Computed values

Crystal, Symmetry, Case, Functional, Variation of the optical absorption onset with polarisation [eV], Optical absorption coefficient α at 589 nm [per μm], Maximum theoretical power conversion efficiency (PCE) of a solar absorber layer 500 nm thick [%], IPA optical dielectric constant
monoclinic Ag1 Al8 O48 Y23, "Pm, No. 6", "gap: HSE06, wavelength: 589, thickness: 500", r2SCAN with independent particles and HSE06's gap, 3.60, 0.00, 4.2, 3.59
triclinic Bi7 Ca1 O32 V8, "P1, No. 1", "gap: HSE06, wavelength: 589, thickness: 500", r2SCAN with independent particles and HSE06's gap, 0.05, 2.14, 28.2, 5.88